Simulation summary

| Formula | Space group | Theory | Result |
|---|---|---|---|
| Ag2GaAlSe4 | I-4 | r2SCAN meta-GGA | dE_g/dT at room temperature -0.21 meV/K; zero-point motion correction to the bandgap -68 meV; band-gap renormalisation ΔEg at room temperature -98 meV; Eg(300 K) − Eg(0 K) -30 meV; ⟨ε∞⟩ 6.80 |
| alpha-tellurium dioxide | P4_12_12 | r2SCAN meta-GGA | thermal expansion contribution to the band gap temperature coefficient at room temperature -0.03 meV/K; lattice expansion contribution to the zero-point renormalization of the band gap -7 meV; implicit (lattice dilation) shift of Eg at room temperature from its static-lattice value -12 meV |